{"formula": "rhombohedral Sc₂Cu₂C", "sg": "R3̄m", "xc": "PBEsol", "lowest Γ-point phonon frequency excluding acoustic modes (imaginary reported as negative) [1/cm]": 91.84}
{"formula": "trigonal Cd₂ZnF₆", "sg": "P3̄m1", "xc": "PET-MAD-S 1.6 (machine-learned potential)", "lowest Γ-point phonon frequency excluding acoustic modes (imaginary reported as negative) [1/cm]": -162.4}
{"formula": "tetragonal K₂TlTaSe₄", "sg": "I4̄2m", "xc": "PBEsol", "lowest Γ-point phonon frequency excluding acoustic modes (imaginary reported as negative) [1/cm]": 39.09, "⟨ε_∞⟩": 5.647, "directionally averaged long-wavelength refractive index": 2.376, "refractive index difference n_e − n_o": 0.424}
{"formula": "Cd4Cu4S7Se", "sg": "P3m1", "xc": "PET-OMAD-S (machine-learned potential)", "lowest Γ-point phonon frequency excluding acoustic modes (imaginary reported as negative) [1/cm]": 16.36}
{"formula": "Ga2At3", "sg": "I41/amd", "case": "+0.75% biaxial strain in the (110) plane", "xc": "LDA", "lowest Γ-point phonon frequency excluding acoustic modes (imaginary reported as negative) [1/cm]": -40.09}
{"formula": "Ag2CdSiSe4", "sg": "I-42m", "case": "+0.5% uniaxial strain along [001]", "xc": "SevenNet-l3i5+D3(BJ) (machine-learned potential)", "lowest Γ-point phonon frequency excluding acoustic modes (imaginary reported as negative) [1/cm]": 19.83}
{"formula": "tetragonal AgGaGeSe₄", "sg": "I4̄", "xc": "PET-OMat-S (machine-learned potential)", "lowest Γ-point phonon frequency excluding acoustic modes (imaginary reported as negative) [1/cm]": 46.02}
{"formula": "palmierite-type Ba₃Nb₂O₈", "case": "-1.6% biaxial strain in the (0001) plane", "xc": "r²SCAN", "lowest Γ-point phonon frequency excluding acoustic modes (imaginary reported as negative) [1/cm]": -37.65, "⟨ε_∞⟩": 3.607, "directionally averaged long-wavelength refractive index": 1.899, "refractive index difference n_e − n_o": 0.029}